DFT results

compound & case & functional & remark & result \\
\hline
ZnF$_2$(110) with one added ZnF$_2$ unit & reaction Zn* + F* + HCOOH(g) → Zn(HCOO)* + HF(g) at the added Zn atom (originally bonded to 5 F), surface area of 1.65 nm² per cell & HSE06-D3(BJ)//r2SCAN+rVV10 & not checked against measurements & reaction energy of ligand uptake -0.63 eV \\
clean (111) surface of rhodium & surface Rh atom (bonded to H and 9 Rh, and to Si of the adsorbate; 0.1 Å above the adsorbate-free surface's top heavy atom; one of 3 alike) beside reacted SiH3(NEt2) (split into C4H10NSi (on Rh) and 3 × H (on Rh)), areal coverage of 1.01 per square nanometer & r2SCAN+rVV10 & other products may be lower & bonded Rh–H distance 1.78 Å; shortest Rh-Rh bond distance 2.67 Å; d$_{max}$(Rh–Rh) 2.76 Å; rhodium–silicon bond distance to the adsorbate 2.28 Å \\